Simulation summary

Calculations on a (010)-oriented surface of Na$_2$HOBr (P2$_1$/m) (film 3.7 angstroms in thickness) with HISS+SOC yield a calculated E$_g$ (direct) of 5.655 eV.
With hybrid DFT (HSE06), we obtain for a (010)-oriented surface of Tl$_2$PdClBr$_3$ (Amm2) (film 20.2 angstroms in thickness) a calculated E$_g$ (direct) of 2.167 eV.